## adsorbate-free Pd(111), surface Pd atom (bonded to 9 Pd, and to C of the adsorbate; 0.1 Å above the adsorbate-free surface's top heavy atom; one of 2 alike) beside intact adsorbed aniline, adsorbate coverage of 0.95 per nm²
r²SCAN+rVV10 results
shortest Pd–Pd bond length: 2.75 Å
largest bond length d(Pd–Pd): 2.85 Å
palladium–carbon bond distance to the adsorbate: 2.17 Å